Ti6CdSn [Pmm2] by PET-OMAD-S (machine-learned potential) → bulk modulus 111 GPa
TiW6Al [R-3m] by HSE06 → bulk modulus 267 GPa
Ba2CaS3 [P-3m1] by vdW-DF-cx → bulk modulus 50 GPa
Mn3FeRu12 [Im-3m] by MACE-MPA-0 (machine-learned potential) → bulk modulus 255 GPa